Calculated properties

Ca$_3$ZnGa$_2$ (space group No. 123) | r2SCAN | bulk modulus B$_0$: 40 GPa